Simulation summary

CaRhPd2In4 (R-3m, #166) was studied in r2SCAN, where its mean Bader charge (Ca) equals 1.40 e, its mean Bader charge (Rh) equals -0.72 e, its mean Bader charge (Pd) equals -0.76 e and its mean Bader charge (In) equals 0.21 e.